{"compound": "cubic HfWCr4", "space_group": "F-43m, #216", "method": "r2SCAN meta-GGA", "ε_2^inter(0.5 eV)": 51, "ε_2^inter(0.75 eV)": 30, "ε_2^inter(1 eV)": 24, "ε_2^inter(1.25 eV)": 28, "ε_2^inter(1.5 eV)": 38, "ε_2^inter(2 eV)": 48}
{"compound": "tetragonal BaIrZn2In", "space_group": "P4/mmm, #123", "method": "r2SCAN meta-GGA", "E_f [eV atom⁻¹]": -0.4}
{"compound": "rhombohedral ZnCrF6", "space_group": "R-3, #148", "method": "r2SCAN+U", "absolute difference between majority- and minority-spin VBM energies [eV]": 1.01, "opposite-spin conduction band edge above the CBM [eV]": 1.57}
{"compound": "tetragonal Mg5Rh3", "space_group": "I4/mmm, #139", "method": "r2SCAN meta-GGA", "interband ε_2 averaged over 800–2500 nm": 39}
{"compound": "orthorhombic YFe7Co5", "space_group": "Imm2, #44", "method": "r2SCAN meta-GGA", "avg. Bader vol. (Y) [Å³]": 14.2, "avg. Bader vol. (Fe) [Å³]": 12.5, "avg. Bader vol. (Co) [Å³]": 12.9}
{"compound": "tetragonal FeRh2Pt", "space_group": "P4/mmm, #123", "method": "r2SCAN meta-GGA", "absorption cross section per unit volume of a small sphere in water from 400 to 700 nm [μm²/μm³]": 8.3, "absorption cross section per unit volume of a small sphere in water from 700 to 1350 nm [μm²/μm³]": 2.5}
{"compound": "monoclinic LaPd2Zn2", "space_group": "C2/m, #12", "method": "r2SCAN meta-GGA", "atomic volume [Å3/atom]": 19}
{"compound": "cubic CaMgAuZn", "space_group": "F-43m, #216", "method": "r2SCAN meta-GGA", "E_f [eV atom⁻¹]": -0.4}
{"compound": "orthorhombic InPuO4", "space_group": "Cmmm, #65", "method": "r2SCAN shifted to the HSE06 gap", "refractive index n (λ → ∞)": 2.21, "high-frequency dielectric constant ε_∞": 4.90, "index of refraction at 589 nm": 2.34, "birefringence in the long-wavelength limit": 0.344, "Δn(589 nm)": 0.468, "absorption threshold for vertical transitions at α = 1 μm⁻¹ [eV]": 2.56}
{"compound": "La3Cu2Sn7", "space_group": "Cmmm", "method": "r2SCAN meta-GGA", "calculated energy band gap [eV]": 0.0}
{"compound": "CaMg2ZnF8", "space_group": "Cmmm", "method": "r2SCAN meta-GGA", "effective hole mass parallel to b [m_0]": 1.8, "hole effective mass along the a axis [m_0]": 11, "c-axis hole mass m_h,c [m_0]": 14}
{"compound": "BaMo6Te8", "space_group": "R-3", "method": "r2SCAN+rVV10", "unscreened Drude plasma energy [eV]": 1.12, "lowest unscreened intraband plasma energy over electric-field directions [eV]": 0.88, "first (lowest) plasmon energy [eV]": 17.08, "percentage of solar radiation absorbed by an opaque slab [%]": 61, "light transmittance τ_v of a 10 nm layer [%]": 32, "width of the energy range where the principal components of Re ε differ in sign [eV]": 0.00}
{"compound": "orthorhombic Ba2Au3In5", "space_group": "Ibam, #72", "method": "r2SCAN meta-GGA", "avg. Bader vol. (Ba) [Å³]": 28.0, "avg. Bader vol. (Au) [Å³]": 29.9, "avg. Bader vol. (In) [Å³]": 25.0}
{"compound": "orthorhombic HfNiB4", "space_group": "Pbam, #55", "method": "r2SCAN meta-GGA", "resistivity × MFP, worst axis [×10⁻¹⁶ Ω m²]": 22.4}
{"compound": "tetragonal RbIrCdIn2", "space_group": "P4/mmm, #123", "method": "r2SCAN meta-GGA", "interband ε_2 averaged over 800–2500 nm": 0.84}
{"compound": "cubic Hf2Ru6B", "space_group": "Fm-3m, #225", "method": "r2SCAN meta-GGA", "density of states at the Fermi level with spin-orbit coupling [per eV per atom]": 1.15, "cohesive energy with SOC [eV atom⁻¹]": 6.51}
{"compound": "tetragonal V2CrCo", "space_group": "P4/mmm, #123", "method": "r2SCAN meta-GGA", "atomic volume [Å3/atom]": 12}
{"compound": "orthorhombic Cu2AuGa", "space_group": "Pmmn, #59", "method": "r2SCAN meta-GGA", "R(450 nm) [%]": 53, "R(550 nm) [%]": 59, "R(633 nm) [%]": 73, "R(650 nm) [%]": 75}
{"compound": "monoclinic Cs2LaBiS4", "space_group": "P2/m, #10", "method": "r2SCAN+rVV10", "calculated energy band gap [eV]": 2.2}
{"compound": "monoclinic BiIr4S8", "space_group": "C2/m, #12", "method": "r2SCAN meta-GGA", "avg. Bader vol. (Bi) [Å³]": 27.5, "avg. Bader vol. (Ir) [Å³]": 15.5, "avg. Bader vol. (S) [Å³]": 18.4}
{"compound": "Ba5InGa2", "space_group": "I4/mcm", "method": "r2SCAN meta-GGA", "5d-projected local density of states at the Fermi level per eV per barium atom": 0.80, "5s-projected local density of states at the Fermi level per eV per indium atom": 0.016, "5p-projected local density of states at the Fermi level per eV per indium atom": 1.72, "4s-projected local density of states at the Fermi level per eV per gallium atom": 0.012, "4p-projected local density of states at the Fermi level per eV per gallium atom": 0.83}
{"compound": "monoclinic Ag(O2)F2", "space_group": "C2/m, #12", "method": "r2SCAN+rVV10 shifted to the HSE06 gap", "principal index of refraction at λ = 589 nm with vibration direction 37° from c": 1.49, "589 nm refractive index along an indicatrix axis inclined at 36° to a": 1.81, "RI at 589 nm (along b)": 2.14}
{"compound": "monoclinic C2H10F7N2Ta", "space_group": "C2/c, #15", "method": "r2SCAN+rVV10", "shear elastic modulus [GPa]": 8.6, "elastic modulus (E) [GPa]": 22.9, "Poisson's ratio": 0.34, "density ρ [g/cm3]": 3.11, "bulk modulus under hydrostatic loading [GPa]": 22.4, "A^U": 4.0}
{"compound": "orthorhombic K3ScMo3O12", "space_group": "Pca2_1, #29", "method": "r2SCAN meta-GGA", "n-type DOS effective mass [m_0]": 5.7, "300 K effective density of conduction-band states N_C [per cm³]": 3.4e+20, "spacing of the two lowest CBs [eV]": 0.00, "effective mass (holes) [m_0]": 20, "valence band DOS mass [m_0]": 14, "effective density of states in the valence band at 300 K [per cm³]": 1.3e+21}